[PET-MAD-S 1.6 (machine-learned potential)] Ba2Au4Ga3Sb (space group P-4m2), germanium substitutional on antimony (GeSb), 1/4 substitution: substitution energy E_sub = 0.3 eV
[vdW-DF] Ta2GaC MAX phase, tungsten substitutional on tantalum (WTa), 1/16 substitution (remark: doubtful: it includes the strain energy of another functional's geometry): substitution energy E_sub = 1.2 eV
[PBEsol] Ba2Cu2SSe2 (space group C2/m), nickel substitutional on copper (NiCu), 1/8 substitution: substitution energy E_sub = 0.6 eV
[PET-MAD-S 1.6+D3(BJ) (machine-learned potential)] Cd4ZnSTe4 (space group Cm), Bi substituting for Te (site 2 of 4), 1 in 12: substitution energy E_sub = 1.7 eV
[PBEsol] Au3Ag2Zn2 (space group C2/m), aluminum substitutional on zinc (AlZn), 1/8 substitution: substitution energy E_sub = -0.4 eV
[MACE-MPA-0 (machine-learned potential)] MgZn6Te7 (space group R3m), Ga substituting for Zn (site 5 of 6), 1 in 18: substitution energy E_sub = 0.7 eV
[r²SCAN] Mo2GaC MAX phase, gold substitutional on molybdenum (AuMo), 1/16 substitution: substitution energy E_sub = 1.8 eV
[PET-OMat-S (machine-learned potential)] ordered AgInSe1.5Te0.5 (space group C2), phosphorus substitutional on tellurium (PTe), 1/4 substitution: substitution energy E_sub = 0.9 eV
[r²SCAN] α′-Ag3In, manganese substitutional on indium (MnIn), 1/8 substitution (remark: doubtful): substitution energy E_sub = 0.2 eV
[SCAN+rVV10] HfCuZn (space group P31m), magnesium substitutional on zinc (MgZn), 1/9 substitution (remark: doubtful: it includes the strain energy of another functional's geometry): substitution energy E_sub = 0.7 eV
[r2SCAN+rVV10] NaVO2F2 (space group P21), Li substituting for Na, 1 in 4: substitution energy E_sub = -0.1 eV
[r²SCAN] AgInGa2 (space group P4/mmm), gold substitutional on silver (AuAg), 1/8 substitution: substitution energy E_sub = -0.4 eV
[r²SCAN] Zr4C3O (space group Cmmm), fluorine substitutional on oxygen (FO), 1/4 substitution: substitution energy E_sub = 1.3 eV
[LDA] wolframite-type MgMoO4, rhenium substitutional on magnesium (ReMg), 1/4 substitution (remark: doubtful: it includes the strain energy of another functional's geometry): substitution energy E_sub = 5.3 eV
[r2SCAN+D3(BJ)] TiNb2WC2 (space group Pm), oxygen substitutional on carbon (OC) (next to 5 Nb and 1 Ti), 1/8 substitution (remark: doubtful: it includes the strain energy of another functional's geometry): substitution energy E_sub = -2.8 eV
[PBEsol] BaAg2SiSTe3 (space group Cm), boron substitutional on silicon (BSi), 1/4 substitution: substitution energy E_sub = 1.0 eV
[HSE06] Cu3AsS4 (space group Pmn2_1), gallium substitutional on copper (GaCu) (site 1 of 2), 1/12 substitution (remark: doubtful: the cell isn't fully relaxed): substitution energy E_sub = 0.4 eV
[PBEsol] pyrochlore Sc2Mn2O7, yttrium substitutional on scandium (YSc), 1/8 substitution: substitution energy E_sub = -0.4 eV
[r²SCAN] NiCu8Al3 (space group C2), lithium substitutional on copper (LiCu) (site 5 of 5), 1/32 substitution: substitution energy E_sub = 0.1 eV
[r²SCAN] stannite Cu2CdSiTe4, selenium substitutional on copper (SeCu), 1/8 substitution: substitution energy E_sub = 1.8 eV
[HSE06] WPd3Cu2 (space group P4/mmm), Ti substituting for W, 1 in 4 (remark: doubtful: it includes the strain energy of another functional's geometry): substitution energy E_sub = -1.4 eV
[r²SCAN] Ta2Si (space group I4/mcm), lead substitutional on tantalum (PbTa), 1/16 substitution: substitution energy E_sub = 3.9 eV
[PBEsol] Ta4C2SbAs (space group P-6m2), aluminum substitutional on arsenic (AlAs), 1/4 substitution: substitution energy E_sub = 1.5 eV
[r2SCAN+rVV10] CaSi2O5 (space group P-1), Sn substituting for Si (site 5 of 5), 1 in 8: substitution energy E_sub = 5.5 eV